DFT results

alpha-cristobalite SiO2 (101) surface carrying 4.9 × 10¹⁴ single silanols/cm², band of the O-H stretch of weakly hydrogen-bonded OH bonded to Si (the higher in wavenumber of 2 such; 2 modes per cell) at the reacting site before the step O-H* + SiMe3(NMe2) → O-SiMe3* + HNMe2, 1.6 nm² cell
functional: HSE06-D3(BJ)
remark: such values missed their lab check in r2SCAN+rVV10
intensity-weighted mean harmonic frequency: 3840 cm-1